ordered Ge₀.₅Si₀.₅O₂ in #113
functional: GGA-PBEsol
calculated band gap: 2.96 eV

Mn₃Sc₂Ge(101̄0) surface in #194, slab thickness = 12.7 Å
functional: HSE
calculated band gap: 0.00 eV